Task: estimate the r2SCAN+rVV10 result for the etch step (*O)2SiF2 + HF(g) + NH3(g) → (*O)SiF3 + *OH + NH3(g) (HF breaking the Si-O back bond, with NH3 as the proton's relay) on a-SiO2 surface at a coverage of 4.1 F nm⁻² (Si center, neighbors before reaction F (1.56 Å), F (1.58 Å), O (1.60 Å) and O (1.61 Å), scission of the 1.61 Å bond, 1.45 nm² cell) (remark: one patch of a glass that a learned potential made; one site of one small amorphous model; the saddle covers only a later part of the step; the surface is metastable, as it has a lower form).
Answer: zero-point vibrational energy (ZPVE) contribution to the transition state energy relative to isolated reactants 0.13 eV

Q: What does r2SCAN+rVV10 give for the reaction RuCp2 → C10H9Ru* + H* (by C-H scission; RuCp2 = bis(cyclopentadienyl)ruthenium) at a full inhibitor layer of trimethoxy(propyl)silane (bound by Si(nPr)(OMe)3 → SiC6H15O3* + ½ H2; 1.9 per nm²) on clean Ru(0001) (surface cell area 1.57 nm²) (remark: the inhibitors move aside, over an unknown barrier)?
A: The Bader charge on the reacting Ru atom in the transition state is 0.08 e, the Bader charge on the reacting C atom in the transition state is -0.25 e and the Bader charge on the reacting H atom in the transition state is -0.02 e.

Q: What does HSE06 on r2SCAN geometries give for an O atom (bonded to 3 In and 1 Zn; 2.77 Å from the defect) at interstitial H (charge -1; as a hydroxyl; nearest metals Zn at 2.3 Å, Zn at 2.5 Å, In at 2.7 Å, In at 2.9 Å and In at 2.9 Å) in amorphous In-Zn oxide (In:Zn = 2:1) (remark: such values missed their lab check; a learned potential made the glass; it may ionize in a larger cell; metals trap two of the electrons, and in HSE06 such forms are almost never as stable as charge +1; includes a lasting rearrangement of the glass)?
A: The ¹⁷O quadrupolar coupling constant C_Q is 0.40 MHz.

Q: What does transition-state theory on HSE06-D3(BJ)//r2SCAN+rVV10 give for the reaction Mo(CO)6 → Mo(CO)5* + CO at a full inhibitor layer of 2,2,6,6-tetramethyl-3,5-heptanedione (enol) (bound by Hthd + NH2* → C11H19O2* + NH3; 1.7 per nm²), less one molecule per cell, on amorphous Si3N4 with surface densities of 4.3 NH2 and 4.3 NH per nm² (1.16 nm² slab cell, gas phase at 10 Pa) (remark: not checked against measurements; its edge-sharing tetrahedra may be unusually reactive; one patch of a glass that a learned potential made; the reference layer relaxed to a lower form; the slab has a lower form; with estimated vibrations)?
A: The kB T² d ln k/dT for the reaction from the adsorbed state at 250 °C is 1.22 eV, the decadic logarithm of the rate coefficient in s⁻¹ for reaction out of the adsorbed state at 250 °C is 0.4, the log10 of the reverse rate constant in s⁻¹ at 250 °C is 8.1 and the log10 γ (γ = reaction probability per collision) at 250 °C is -9.9.

Task: estimate the RPBE result for Ag at the Σ19 (116)[1-10] STGB in bcc Mo (1 solute atom per 0.61 nm²) (remark: only its sign in r2SCAN was checked against measurements).
Answer: Rice-Wang change in work of separation per solute atom, solute left in its as-cleaved position (negative if embrittling) -0.71 eV

Task: estimate the r²SCAN result for the Al_Zn-O_i complex in GaInO4Zn [P2/m] (Ga and Zn ordered in rows, charge +1, C1 symmetry, local vibrational mode: the 2nd highest of 4, an asymmetric Ga-O-Al stretch) (remark: may lie within the host's longitudinal optical band).
Answer: fractional contribution of the defect's oxygen atom to the kinetic energy of the mode 0.38, fraction of the mode's kinetic energy on an O atom 1.82 Å from the defect's Al (larger fraction of 2 such atoms) 0.28, fractional contribution of the defect's aluminum atom to the kinetic energy of the mode 0.07, kinetic energy distribution (KED) fraction for the more weakly contributing of 2 O atoms located 1.82 Å from the defect Al 0.05, mode kinetic energy fraction on O at 1.86 Å from the defect's Al 0.02 and squared amplitude of the normalized mass-weighted eigenvector on a Ga atom 1.87 Å from the defect O 0.02

Task: estimate the r²SCAN result for substitutional N on the C sublattice at an anti-phase boundary on (110) in CSi [F-43m] (with an in-plane translation away from the ideal structure, q = +1).
Answer: d_min(N–X) at the site nearest the fault plane, X = any neighboring atom 1.652 Å and shortest bond length of N in the bulk-like region away from the fault 1.909 Å

Task: estimate the r2SCAN on HSE06 geometries result for La_Zr in ordered Hf0.5Zr0.5O2 [Pc] (polar orthorhombic phase, Hf and Zr in alternate (001) planes, charge +1, spin 1, about C1 symmetry, nucleus: Hf with 7 O at 2.02 to 2.27 Å, 7.73 Å from the atom with the most spin) (remark: a lower, rearranged state exists; the defect's images may have set the spin's place; the isotropic part lacks core polarization).
Answer: isotropic hyperfine coupling constant of ¹⁷⁷Hf 6.42 MHz and ¹⁷⁷Hf anisotropic hyperfine parameter b (A∥ = a + 2b) 2.50 MHz

Q: What does HISS give for C_O in baddeleyite-type HfO2 (oxygen site having 3 hafnium neighbours, mean distance 2.08 Å, excess of spin-up over spin-down worth 0 μB at charge +2 and 1 μB at charge +1, charge +2 relaxed to a metastable form) (remark: one charge is never the lowest (negative U); the spin is unsure; a lower electronic state was found; such values missed their lab check)?
A: The Franck–Condon energy EFC in final charge state +2, from the ground-state geometry of initial charge state +1 is 1.33 eV, the S (q = +2, from the q = +1 geometry) is 32, the effective mode energy in charge state +2, one-dimensional +2/+1 configuration coordinate is 37 meV, the Franck–Condon energy EFC in final charge state +1, from the ground-state geometry of initial charge state +2 is 1.31 eV, the S (q = +1, from the q = +2 geometry) is 33 and the effective mode energy in charge state +1, one-dimensional +2/+1 configuration coordinate is 35 meV.

Task: estimate the r2SCAN + T-matrix and Boltzmann transport result for Ta_Si in Si-I (charge state -1, 2 unpaired electrons, free-carrier scattering neglected) (remark: this method missed its lab check on dopants that give free carriers; leaves out scattering by the defect's spin or reorientation).
Answer: defect concentration giving ΔκL/κL,0 = −10% at room temperature 1.5e+18 cm^-3 and defect concentration giving ΔκL/κL,0 = −50% at room temperature 3.5e+19 cm^-3

Q: What does PBE0-D3(BJ)/SMD//B3LYP-D4 give for the cleavage of the Si–C bond by HF in water for the Si(NH2)3-CH2SiH3 cluster model of SiCN (extra explicit waters: 3, etchant: 1 M, mechanism: associative) (remark: this method missed its lab check)?
A: The Gibbs free energy of the product complex relative to the separated reactants at 25 °C is -122.9 kJ/mol.

Q: What does transition-state theory on rev-vdW-DF2//r2SCAN+rVV10 give for the reaction RuO4 → RuO3* + O* at a full inhibitor layer of hexafluoroacetylacetone (enol) (bound by Hhfac → C5HO2F6* + ½ H2; 2.7 per nm²) on bare Cu(111) (1.48 nm² cell, gas at 10 Pa) (remark: not checked against measurements; an unconfirmed saddle; the inhibitors move aside, over an unknown barrier; the product can fall back, so it assumes a further step that takes 1 s; with estimated vibrations)?
A: The log10 of the net turnover frequency in s⁻¹ at 150 °C, neglecting competing reactions is -10.3, the log10 of the net turnover frequency in s⁻¹ at 250 °C, neglecting competing reactions is -8.2 and the log10 of the net turnover frequency in s⁻¹ at 350 °C, neglecting competing reactions is -6.7.